Ca2AlVO5 [Cm]; r²SCAN+U and HSE06; single-crystal elastic constant C44: 69.7 GPa; single-crystal elastic constant C55: 87.0 GPa; single-crystal elastic constant C66: 70.8 GPa; single-crystal elastic constant C15: 4.3 GPa; single-crystal elastic constant C25: 16.8 GPa; single-crystal elastic constant C35: 2.8 GPa